DFT results

Within derived from the RPA on the spins' coupling (on r²SCAN+U's orbitals), BaMnF6 (space group R-3m) (remark: too small to rank the orders) is found to have an abs(E_FM − E(lowest non-FM order)) in the RPA of 0.3 meV per magnetic atom.